Calculated properties

Within DFT (PBE), Ca2CuSbO4 (space group P4/mmm, No. 123) (pressure: 15 GPa) is found to have a relative volume variation of -12.82 %.